Calculated properties

| Compound | Symmetry | Case | Method | Remark | Result |
|---|---|---|---|---|---|
| L12 Pd3Sn | Pm-3m | (111) surface, 13.8 Å film | r2SCAN | - | surface energy σ 1.3 J/m^2 |
| Cd3SeTe2 | Imm2 | (100) surface, 9.0 Å film | MACE-MPA-0 (machine-learned potential) | - | surface energy σ 0.2 J/m^2 |
| zincblende InSb | F-43m | (110) slab, d_slab = 11.5 Å | revPBE | doubtful: it includes the strain energy of another functional's geometry | surface energy σ 0.3 J/m^2 |
| InGaAlN3 | Cm | neutral In vacancy (site 1 of 2), 24-atom cell | HSE06@PBE | - | theoretical largest eigenvalue gap in the neighborhood of the Fermi level 1.289 eV; theoretical ε(lowest unoccupied) − ε(highest occupied) 1.289 eV; total spin moment per cell 3 μ_B; highest spin moment of any atom 0.274 μ_B |